Simulation summary

When a GeLi2O6W(11-20) slab (No. 148) (7.6 Å thick film) is calculated with HSE06@PBE, the calculated smallest direct gap is 3.733 eV.

We ran PBE on GaN4ScY2 (No. 160) (remark: doubtful: it includes the strain energy of another functional's geometry) and found that its formation energy is -1.30 eV/atom.

When a L12 Ga3Lu(111) slab (9.6 Å thick film) is calculated with r2SCAN, the mean distance to the nearest neighbour is 2.869 Å and the distance between the film's outermost nuclei is 7.480 Å.

When In4AlAs5 (R3m) is calculated with PBEsol, the formation energy is -0.23 eV/atom.

We ran LDA on a Ge2O6Sn(001) slab (No. 15) (10.6 Å thick film) and found that its electron affinity is 6.31 eV.

When Co_Cu in fluorite-type Al2Cu (with 12.5% cobalt) is calculated with PBEsol, the density of states within about 0.4 eV of the Fermi level is 0.351 states/eV per atom.

When the (10-10) surface of TaMoN2 (P-3m1) (9.9 Å film) is calculated with r2SCAN, the work function is 4.21 eV.

When a rutile tin dioxide(001) slab (No. 136) (6.4 Å thick film) is calculated with vdW-DF-cx, the calculated smallest direct gap is 0.531 eV. Experiment gives bulk SnO2 (P42/mnm) a band gap of 3.6 eV (bulk).

When As_Se in HfS2Se2Zr (No. 164) (on 1 of 8 sublattice sites) is calculated with r2SCAN+rVV10 (remark: doubtful: it includes the strain energy of another functional's geometry), the substitution energy is 2.32 eV.

When LaNi2Si (No. 166) is calculated with PBE (remark: doubtful: it includes the strain energy of another functional's geometry), the formation energy is -0.61 eV/atom.

When HfSiV (No. 129) is calculated with r2SCAN, the lattice constant a is 3.644 Å and the lattice constant c is 7.145 Å. When it is measured, a = 3.662, c = 7.135 Å (PbFCl type).

When IrO4W (No. 109) is calculated with PW91, the density of states within about 0.4 eV of the Fermi level is 0.455 states/eV per atom.